Calculated properties

At the PBEsol on rescaled r2SCAN geometries level, F bound to the Zr vacancy in ZrB₂ (P6/mmm) (remark: not checked against measurements) shows a base-10 logarithm of the number of vacancies per host atom needed to bind half of the fluorine atoms at 100 °C of -46.3, a base-10 logarithm of the number of vacancies per host atom needed to bind half of the fluorine atoms at 400 °C of -26.3 and a base-10 logarithm of the number of vacancies per host atom needed to bind half of the fluorine atoms at 800 °C of -17.1.
According to LAK on r2SCAN geometries, an O atom (bonded to 1 In and 2 Ga at 1.84 to 2.20 Å) in In-Ga-Zn oxide (amorphous, 2:3:1 metal atomic ratio) (melt-quench model no. 8, without defects) (remark: such values missed their lab check; a learned potential made the glass) has a ¹⁷O quadrupole coupling C_Q (eQV_zz/h) of 5.67 MHz.
According to r²SCAN, the N_O defect near the interface of SiO₂ with the polar faces of Al₀.₂₅Ga₀.₇₅N (2.2 Å deep in a-SiO₂ beyond interface no. 1 (metal-polar Al₀.₂₅Ga₀.₇₅N(0001)), site bound to 2 Si) (remark: one site in one model; one charge is only metastable; includes a wider rearrangement of the stack; the same calculation in HSE06 missed its lab check) has a thermodynamic charge transition level ε(-1/-2) referenced to the Al₀.₂₅Ga₀.₇₅N valence band maximum of 4.32 eV.
At the harmonic transition-state theory on rev-vdW-DF2 level, the reaction SiF2N(CH3)2* → SiFN(CH3)2* + F* on Si/Ti-terminated Ti5Si3(0001) (remark: this method missed its lab check on barriers; the program warned about an electronic state; the barrier may be too low, as DFT didn't follow the whole path) shows a log10 of the forward rate coefficient in s⁻¹ at 200 °C of 7.1, a log10 of the forward rate coefficient in s⁻¹ at 300 °C of 8.1, a log10 of the forward rate coefficient in s⁻¹ at 400 °C of 8.8 and a lg(k_rev/s⁻¹) at 300 °C, site-normalised, unit coverages of 0.2.
According to GGA-PBEsol, Pca2₁ Hf₀.₇₅Zr₀.₂₅O₂ with 3.12% Ba on cation sites, compensated by vacancies on 1.56% of O sites (at zero stress, one Hf₂₃Zr₈BaO₆₃ SQS realization, spatially uniform switching, roles of polar and spacer layers exchanged) (remark: not checked against measurements; another path to the same state is lower) has a ferroelectric switching barrier of 93.7 meV per formula unit.
At the r2SCAN ΔSCF on r2SCAN+rVV10 geometries level, a C atom (in C2H6N; bonded to 3 H and N; one of 2 alike) of reacted Sn(NMe2)4 (split into C6H18N3Sn (on Ge and Si) and C2H6N (on Si)) on clean Si₀.₅Ge₀.₅(100)-p(2×2) with buckled dimers (surface coverage 0.82 nm⁻²) (remark: its lab check passed, but had no case like this; one random arrangement of the alloy; other products may be lower) shows a C 1s binding energy (referenced to the vacuum level of the adsorbate-free surface, calibrated to one measured line) of 290.38 eV.
At the r2SCAN+rVV10 level, the IrO₂/ZnO/IrO₂ stack in short circuit ((0001)-oriented wurtzite film, O-terminated (101) electrodes) (8 cation planes thick, rutile IrO2 strained to fit the film, abrupt single-domain model, planes counted from the interface that the polarization points away from) (remark: not checked against measurements) shows an out-of-plane polar offset Δz(cation–anion) at cation plane 1 of 0.60 Å, an out-of-plane polar offset Δz(cation–anion) at cation plane 2 of 0.61 Å, an out-of-plane polar offset Δz(cation–anion) at cation plane 3 of 0.60 Å, an out-of-plane polar offset Δz(cation–anion) at cation plane 4 of 0.60 Å, an out-of-plane polar offset Δz(cation–anion) at cation plane 5 of 0.60 Å and an out-of-plane polar offset Δz(cation–anion) at cation plane 6 of 0.60 Å.
According to r2SCAN+rVV10 on rev-vdW-DF2 geometries, an ordered monolayer of the thiol C18H38S (R-SH → RS* + ½ H2, R = octadecyl) on bare NiAl(110) surface (2-molecule cell, 3.46 molecules/nm²) (remark: this kind of calculation missed its lab check; such changes were mostly too negative) has a WF shift vs. uncoated substrate of -1.41 eV.
At the PBE0-D3(BJ)//ωB97X-D3(BJ) level, the gas-phase reaction Hf(CH3)2Cp2 + SiH3OSiOSiH3 → Hf(Si(CH3)(OSiH3)2)(CH3)Cp2 (second reactant: a molecular model of a twofold Si, which is a silylene; surface modeled: silica) (remark: not checked against measurements) shows a H(TS) − H(separated reactants) at 298 K on the singlet (S = 0) surface of -23.4 kJ mol⁻¹.
According to r2SCAN-D4/SMD//B3LYP-D4 with no outer waters, complex formation in water (C₆H₆O + [WO₄]²⁻ → [WO₃(C₆H₅O)(OH)]²⁻) (ligand, in any protonation state: phenolate) (remark: not checked against measurements, and ωB97M-V/SMD's mean absolute error on binding constants is 9.3 log units) has a log10(K_eq) at T = 25 °C of -4.8.
At the r²SCAN level, a Zn atom (bonded to 4 O; 3.64 Å from the defect) at an O vacancy with one H 3.4 Å away (charge -1; as H on metal; the missing O was bonded to 1 Ga and 2 Zn; the metals nearest to the vacant site are Zn at 1.6 Å, Zn at 1.7 Å, Zn at 2.1 Å, Zn at 2.2 Å and Zn at 3.3 Å) in In-Ga-Zn oxide (amorphous, 1:1:4 metal atomic ratio) (remark: such values missed their lab check; a learned potential made the glass; it may ionize in a larger cell; metals trap two of the electrons, and in HSE06 such forms are almost never as stable as charge +1; includes a lasting rearrangement of the glass) shows a ⁶⁷Zn C_Q of 19.8 MHz and an electric field gradient asymmetry parameter of 0.33.
At the rev-vdW-DF2 level, the reaction SiHCl3* → SiHCl2* + Cl* on Ni-terminated δ-Ni2Si(100) (axes b < a < c) precovered with 13.4 Si per nm² (1.05 nm² cell) (remark: not checked against measurements; the surface itself rearranges) shows an energy of reaction with all species adsorbed separately of -1.40 eV.
According to r2SCAN on HSE06 geometries, Al replacing Hf next to Ti replacing Hf in ordered Hf₀.₅Zr₀.₅O₂ (Pc) (polar orthorhombic phase, Hf and Zr in alternate (001) planes, charge -2, spin 1/2, about C1 symmetry, nucleus: Al with 6 O at 1.89 to 2.10 Å, part of the defect, 3.61 Å from the atom with the most spin) has an e²qQ/h of ²⁷Al of -6.11 MHz and a net spin within the atom's Voronoi cell of 0.000 electrons.
At the GGA-PBEsol level, Pca2₁ Hf₀.₅Zr₀.₅O₂ with 12.5% Gd on cation sites and 6.25% F on anion sites (at zero stress, one Hf₁₄Zr₁₄Gd₄O₆₀F₄ SQS realization, spatially uniform switching, roles of polar and spacer layers exchanged) (remark: the same calculation in r2SCAN+rVV10 missed its lab check; real films switch at far lower fields) shows an intrinsic coercive field from max. dE/dP along the path, forward switching of 13.8 MV/cm and an intrinsic coercive field from the maximum slope of the switching path, backward of 6.5 MV/cm.
According to CCSD(T)//ωB97X-D3(BJ), the gas-phase dissociative electron attachment e⁻ + Co(MeCp)H → CoH⁻ + MeCp (remark: not checked against measurements; a ground state's spin is unsure) has a thermochemical threshold at 0 K of 2.98 eV.
According to LAK with a full core hole on r2SCAN geometries, an O atom (neighbours Ga at 1.85 Å (which has 4 O), Ga at 1.87 Å (4 O), In at 2.12 Å (5 O); 2.42 Å from the defect) at an O vacancy (charge +2; the missing O was bonded to 2 In and 1 Ga; nearest metals Ga at 2.1 Å, In at 2.2 Å, In at 2.3 Å, In at 3.2 Å and Zn at 3.3 Å) in In-Ga-Zn oxide (amorphous, 3:1:1 metal atomic ratio) (remark: such values missed their lab check; a learned potential made the glass; includes a lasting rearrangement of the glass) has an O K-edge XAS onset shift vs. the same atom in the defect-free structure of 0.22 eV and a change in oxygen K-edge X-ray absorption centroid energy from that of the same atom without the defect of -0.11 eV.